Within r2SCAN+rVV10 with HSE06 band edges, t-ZrO2(101) covered by trigonal Ge2Sb2Te5(0001) is found to have a barrier height for holes going from Ge2Sb2Te5 to ZrO2 of 3.55 eV and a barrier height for electrons going from ZrO2 to Ge2Sb2Te5 of -1.81 eV.
tetragonal Cu2ZnSnSe4(001) covered by cubic MgAl2O4(100), lattice match 2 was studied in r2SCAN+rVV10 with HSE06 band edges, where its barrier height for holes going from MgAl2O4 to Cu2ZnSnSe4 equals -3.64 eV and its barrier height for electrons going from Cu2ZnSnSe4 to MgAl2O4 equals 2.87 eV.
monoclinic As2Te3(001) covered by cubic Si(100) was studied in r2SCAN+rVV10 with HSE06 band edges, where its barrier height for holes going from Si to As2Te3 equals -0.274 eV and its barrier height for electrons going from As2Te3 to Si equals 0.177 eV.
monoclinic SrGeO3(100) covered by cubic SrO(100), lattice match 2 was studied in r2SCAN+rVV10 with HSE06 band edges, where its barrier height for holes going from SrO to SrGeO3 equals 2.33 eV and its barrier height for electrons going from SrGeO3 to SrO equals 1.84 eV.
Within r2SCAN+rVV10 with HSE06 band edges, cubic PbSe(110) covered by orthorhombic FeP2(010), lattice match 2 is found to have a barrier height for holes going from FeP2 to PbSe of -0.517 eV and a barrier height for electrons going from PbSe to FeP2 of 0.787 eV.
Within r2SCAN+rVV10 with HSE06 band edges, I-42d CuAlSe2(103) on Pnma Sr2Sn(100) is found to have a barrier height for holes going from CuAlSe2 to Sr2Sn of -0.705 eV and a barrier height for electrons going from Sr2Sn to CuAlSe2 of 1.08 eV.
P-31m SrSb2O6(11-20) on P63/mmc MoTe2(0001) was studied in r2SCAN+rVV10 with HSE06 band edges, where its barrier height for holes going from SrSb2O6 to MoTe2 equals -3.40 eV and its barrier height for electrons going from MoTe2 to SrSb2O6 equals 0.246 eV.
Within r2SCAN+rVV10 with HSE06 band edges, R-3m SrCN2(11-20) on C2/m Ga2O3(100), fit 2 is found to have a barrier height for holes going from SrCN2 to Ga2O3 of 1.98 eV and a barrier height for electrons going from Ga2O3 to SrCN2 of 2.22 eV.
hexagonal BeO(11-20) covered by hexagonal BaAgSb(0001) was studied in r2SCAN+rVV10 with HSE06 band edges, where its barrier height for holes going from BaAgSb to BeO equals 6.95 eV and its barrier height for electrons going from BeO to BaAgSb equals -2.29 eV.
P42/nmc ZrO2(101) on R3m MoS2(0001) was studied in r2SCAN+rVV10 with HSE06 band edges, where its barrier height for holes going from ZrO2 to MoS2 equals -2.44 eV and its barrier height for electrons going from MoS2 to ZrO2 equals 1.84 eV.
Within r2SCAN+rVV10 with HSE06 band edges, Fm-3m ZrO2(110) on Pnma GdAlO3(100) (remark: 4f levels left out) is found to have a barrier height for holes going from ZrO2 to GdAlO3 of 1.16 eV and a barrier height for electrons going from GdAlO3 to ZrO2 of -0.682 eV.
rhombohedral MoS2(0001) covered by cubic GeTe(111) was studied in r2SCAN+rVV10 with HSE06 band edges, where its barrier height for holes going from GeTe to MoS2 equals 1.11 eV and its barrier height for electrons going from MoS2 to GeTe equals -0.0212 eV.
rhombohedral MnTiO3(10-14) covered by tetragonal PtS(112) was studied in r2SCAN+rVV10 with HSE06 band edges, where its barrier height for holes going from PtS to MnTiO3 equals 1.15 eV and its barrier height for electrons going from MnTiO3 to PtS equals -0.636 eV.
Within r2SCAN+rVV10 with HSE06 band edges, chalcopyrite CuBS2(101) covered by triclinic HfZrO4(001) [baddeleyite (001)] is found to have a barrier height for holes going from HfZrO4 to CuBS2 of -2.36 eV and a barrier height for electrons going from CuBS2 to HfZrO4 of 0.272 eV.
Within r2SCAN+rVV10 with HSE06 band edges, rhombohedral BaSnF6(11-20) covered by orthorhombic Ag3PS4(010) is found to have a barrier height for holes going from Ag3PS4 to BaSnF6 of 4.87 eV and a barrier height for electrons going from BaSnF6 to Ag3PS4 of -0.589 eV.
cubic LaAlO3(100) covered by tetragonal Ba3SiO5(001), lattice match 2 was studied in r2SCAN+rVV10 with HSE06 band edges, where its barrier height for holes going from Ba3SiO5 to LaAlO3 equals 0.390 eV and its barrier height for electrons going from LaAlO3 to Ba3SiO5 equals 0.461 eV.